Compound  Symmetry  Case  Method  Remark  Result
Eu2CdBi2  Cmc21  -  PBEsol+SOC  -  DOS near EF (about ±0.2 eV) 1.480 states/eV per atom; largest atomic spin magnetic moment 6.596 Bohr magnetons; maximum absolute local orbital moment 0.224 Bohr magnetons
Ca2Co3Au  R-3m  -1% biaxial strain in the (10-10) plane  HISS  -  calculated VBM–CBM gap 0.00 eV
InGa5Sb5As  P3m1  -  PBEsol  -  compression modulus 51 GPa
TiPt2S6  C2/m  -  rVV10  -  calculated min. direct gap 0.514 eV
CsHF  C2/m  at 4.5 GPa  r2SCAN  -  cell volume per atom 18.3 Å³/atom
MgGeTe2  R-3m  -  PET-OMat-S (machine-learned potential)  -  cell volume per atom 27.1 Å³/atom
TaMoSi2C4  P3m1  at 4 GPa  PET-OMAD-S (machine-learned potential)  without LO-TO splitting  highest phonon wavenumber at q = 0 (without LO–TO splitting) 785 cm-1
CrMoNi8  P4/m  -  AM05  -  cell volume per atom 10.8 Å³/atom